Simulation summary

r2SCAN gives SrHfPtAu2 (Pmmm, orthorhombic) a density of 12.93 g/cm³, an energy above competing phases of 222 meV/atom, a cohesive energy of 4.88 eV/atom and a states at Fermi level of 0.39 per eV per atom.
r2SCAN predicts that La2YCuO5 (C2/m, monoclinic) has a density of 5.60 g/cm³, an energy above competing phases of 92 meV/atom and a cohesive energy of 6.47 eV/atom.
r²SCAN+U predicts that Li4Pb3Ni3Nb2O16 (P1, triclinic) has a density of 6.21 g/cm³ and an energy above competing phases of 68 meV/atom.
r2SCAN gives Zr3PtB3 (P2/m) a density of 8.74 g/cm³, an energy above competing phases of 92 meV/atom, a cohesive energy of 6.84 eV/atom and a states at Fermi level of 0.44 per eV per atom.
r²SCAN+rVV10 predicts that ScCrTaO7 (P21/c, monoclinic) has a density of 4.78 g/cm³, an energy above competing phases of 16 meV/atom and a cohesive energy of 6.41 eV/atom.
r²SCAN+rVV10 predicts that ScIrSbTe5 (P21/m, monoclinic) has a density of 7.30 g/cm³, an energy above competing phases of 67 meV/atom, a cohesive energy of 3.96 eV/atom and a states at Fermi level of 0.27 per eV per atom.
r2SCAN predicts that Zn6O5 (P-1, triclinic) has a density of 5.77 g/cm³ and a cohesive energy of 3.50 eV/atom.
r2SCAN gives Nb3NiSi2 (Pnma, orthorhombic) a density of 7.30 g/cm³, an energy above competing phases of 3 meV/atom, a cohesive energy of 6.26 eV/atom and a states at Fermi level of 0.39 per eV per atom.
r²SCAN+rVV10 predicts that Ga2SiS5 (P21/c, monoclinic) has a density of 3.14 g/cm³, an energy above competing phases of 19 meV/atom and a cohesive energy of 4.06 eV/atom.
r2SCAN gives CuSiP2 (I-42d, tetragonal) a density of 3.60 g/cm³, an energy above competing phases of 69 meV/atom, a cohesive energy of 4.01 eV/atom and a states at Fermi level of 0.59 per eV per atom.
r2SCAN predicts that Cu2NiIn (P3m1, trigonal) has a density of 8.77 g/cm³, an energy above competing phases of 19 meV/atom, a cohesive energy of 3.80 eV/atom and a states at Fermi level of 0.33 per eV per atom.
r²SCAN+rVV10 gives CoTi2Te5 (P-3m1, trigonal) a density of 6.25 g/cm³, an energy above competing phases of 48 meV/atom, a cohesive energy of 4.03 eV/atom and a states at Fermi level of 0.42 per eV per atom.